Simulation summary

ScAuZnAl (110) (space group F-43m), film 11.4 angstroms in thickness | HSE06 (remark: doubtful: it includes the strain energy of another functional's geometry) | surface energy γ: 1.08 J/m^2
Y2AuCuSi2 (11-20) (space group P-6m2), film 4.2 angstroms in thickness | r²SCAN+SOC (remark: doubtful: it includes the strain energy of another functional's geometry) | surface energy γ: 1.48 J/m^2
SrPtZn (010) (space group Pnma), film 4.4 angstroms in thickness | HSE06 (remark: doubtful: it includes the strain energy of another functional's geometry) | surface energy γ: 0.66 J/m^2
YPd6Zn5 (010) (space group Cmmm), film 18.5 angstroms in thickness | HSE06 (remark: doubtful: it includes the strain energy of another functional's geometry) | surface energy γ: 1.35 J/m^2
NpPd2Ge2 (100) (space group I4/mmm), film 8.2 angstroms in thickness | PET-OMat-S (machine-learned potential) | surface energy γ: 1.16 J/m^2
Mg5In (space group R32), (10-10) surface, 9.5 Å film | r2SCAN | surface energy γ: 0.74 J/m^2
Zr2Ta2WC5 (100) (space group C2/m), film 9.2 angstroms in thickness | PBEsol | surface energy γ: 3.54 J/m^2
ceria (ceric oxide) (space group Fm-3m), (111) slab, film 9.3 angstroms in thickness | PBEsol | surface energy γ: 0.81 J/m^2; vs observed: CeO2 (Fm-3m): mean surface energy 1.16 J/m² (surface enthalpy, anhydrous surface, averaged over facets, calorimetry on nanoparticles)
In5P3Sb2 (space group C2), (100) surface, 4.8 Å film | r2SCAN | surface energy γ: 0.85 J/m^2
MgLaPdSi2 (100) (space group I-4m2), film 12.5 angstroms in thickness | PBEsol | surface energy γ: 1.50 J/m^2
SrLaNiO4 (100) (space group I4mm), film 7.6 angstroms in thickness | HSE06 (remark: doubtful: it includes the strain energy of another functional's geometry) | surface energy γ: 1.03 J/m^2
CsYbI3 (001) (space group Pnma), film 8.3 angstroms in thickness | PBEsol | surface energy γ: 0.18 J/m^2
SrBiAs (001) (space group Cmcm), film 8.7 angstroms in thickness | HSE12 (remark: doubtful: it includes the strain energy of another functional's geometry) | surface energy γ: 0.27 J/m^2
Ni2Ga2Al (11-20) (space group P-3m1), film 8.0 angstroms in thickness | MACE-MPA-0 (machine-learned potential) | surface energy γ: 1.32 J/m^2
TiW2AgAl5 (010) (space group Fmm2), film 6.7 angstroms in thickness | MACE-MPA-0 (machine-learned potential) | surface energy γ: 2.03 J/m^2
BaSrCrO4 (110) (space group P21/m), film 8.0 angstroms in thickness | HSE06 | surface energy γ: 0.57 J/m^2
NiAgCu5 (11-20) (space group R3m), film 5.2 angstroms in thickness | MACE-MPA-0 (machine-learned potential) | surface energy γ: 1.32 J/m^2
Na2SrCoO4 (100) (space group I-4), film 5.7 angstroms in thickness | r2SCAN | surface energy γ: 0.76 J/m^2
MgHgS2 (space group Pmc21), (010) surface, 14.0 Å film | vdW-DF (remark: doubtful: it includes the strain energy of another functional's geometry) | surface energy γ: 0.38 J/m^2
LiBi3O4At2 (space group Amm2), (110) surface, 4.0 Å film | PBEsol | surface energy γ: 0.42 J/m^2
Ti3V2N4 (001) (space group C2/m), film 12.4 angstroms in thickness | r2SCAN | surface energy γ: 2.67 J/m^2
YAu3Ga2 (space group C2/m), (100) surface, 15.2 Å film | PBEsol | surface energy γ: 1.16 J/m^2
Hf5Fe4Cu (space group P4/mmm), (101) surface, 6.1 Å film | MACE-MPA-0 (machine-learned potential) | surface energy γ: 2.33 J/m^2
PdAu4Al (010) (space group Amm2), film 6.0 angstroms in thickness | HISS+SOC (remark: doubtful: it includes the strain energy of another functional's geometry) | surface energy γ: 1.21 J/m^2